Simulation summary

PET-OMat-S (machine-learned potential) run on WB4 (Immm) finished: heat of formation = -0.08 eV per atom
PBEsol run on WMoO6 (P21/m, monoclinic) (remark: doubtful: it includes the strain energy of another functional's geometry) finished: heat of formation = -2.07 eV per atom
LDA run on SbNbH8 (C2/m, monoclinic) (remark: doubtful: it includes the strain energy of another functional's geometry) finished: heat of formation = 0.36 eV per atom
PET-MAD-S 1.6 (machine-learned potential) run on Sc2AlAs3 (P-6m2, hexagonal) finished: heat of formation = -0.99 eV per atom